DFT results

mBEEF predicts that Ca₂Mg₂Ag₅Au₃In₄ (space group Cm, no. 8) (remark: doubtful: it includes the strain energy of another functional's geometry) has a formation energy from the elements of -0.40 eV per atom.
HSE06 hybrid DFT gives Sc3Rh7P4 (space group C2/m) a density of electronic states g(E) within roughly 0.4 eV on either side of the Fermi level of 0.376 states/eV per atom.
GGA-PBEsol predicts that the (010) face of dibarium silicide (Ba₂Si) (space group Pnma, no. 62) (10.5 Å film) has a VBM depth below vacuum of 2.21 eV.
MS1 predicts that a neutral Sn vacancy (site 1 of 2) in Pb3TiSn2O9 (space group P3m1) (30-atom cell) (remark: doubtful: the moment doesn't fit the electron count, so bands are partly filled on this k-mesh) has a M_tot per cell of 2.558 Bohr magnetons and a maximum atom-resolved spin moment of 0.696 Bohr magnetons.